Simulation summary

1. NaCu2AsSe4 (I-42m): DFT (r2SCAN) CBM effective mass 0.16 mₑ
2. Ho$_{4}$TiO$_{4}$Se$_{4}$ (C2/m): DFT (r2SCAN) CBM effective mass 0.55 mₑ
3. KScGeBr6 (P-31c): r²SCAN+rVV10 CBM effective mass 40.00 mₑ
4. MnScInSe$_{3}$ (Cmcm): r²SCAN+rVV10 CBM effective mass 1.40 mₑ
5. Ag$_{2}$InSbS$_{4}$ (Pmn2$_{1}$): r²SCAN+rVV10 CBM effective mass 0.43 mₑ
6. Ca2MgCl6 (C2/m): r²SCAN+rVV10 CBM effective mass 1.20 mₑ
7. Cs$_{2}$NaRhBr$_{6}$ (P$\bar{3}$m1): r²SCAN+rVV10 CBM effective mass 1.30 mₑ
8. C$_{30}$H$_{18}$N$_{4}$ (P$\bar{1}$): r²SCAN+rVV10 CBM effective mass 3.80 mₑ
9. In$_{3}$Al$_{2}$F$_{9}$ (R$\bar{3}$c): DFT (r2SCAN) CBM effective mass 0.89 mₑ
10. C$_{11}$H$_{24}$N$_{2}$O$_{4}$ (P1): r²SCAN+rVV10 CBM effective mass 8.70 mₑ
11. AcGeSbO6 (P-31c): DFT (r2SCAN) CBM effective mass 0.41 mₑ
12. KNa$_{2}$In$_{3}$Cl$_{6}$ (C2/m): r²SCAN+rVV10 CBM effective mass 1.10 mₑ
13. ZnMn$_{4}$O$_{8}$ (R$\bar{3}$m): r²SCAN+U CBM effective mass 3.50 mₑ
14. Gd$_{4}$Cr$_{4}$O$_{11}$ (P1): r²SCAN+U CBM effective mass 1.60 mₑ
15. CuMg$_{2}$GaSe$_{4}$ (I$\bar{4}$2m): DFT (r2SCAN) CBM effective mass 0.18 mₑ
16. germanium monosulfide (GeS) (Imm2): r²SCAN+rVV10 CBM effective mass 0.29 mₑ
17. La$_{3}$GaCrS$_{7}$ (P6$_{3}$): DFT (r2SCAN) CBM effective mass 5.50 mₑ
18. AcH$_{3}$F$_{6}$ (R3m): DFT (r2SCAN) CBM effective mass 0.61 mₑ
19. Fr2NaPbF6 (Fm-3m): DFT (r2SCAN) CBM effective mass 3.10 mₑ
20. C10H8AgClN2 (C2/c): r²SCAN+rVV10 CBM effective mass 11.00 mₑ
21. Gd$_{3}$SbO$_{7}$ (Cmcm): DFT (r2SCAN) CBM effective mass 0.62 mₑ
22. Mg3MnSe4 (Pmn21): r²SCAN+rVV10 CBM effective mass 0.28 mₑ
23. GaGeCl (Cmcm): r²SCAN+rVV10 CBM effective mass 0.18 mₑ
24. Li$_{2}$SrMgCl$_{6}$ (R3): DFT (r2SCAN) CBM effective mass 0.43 mₑ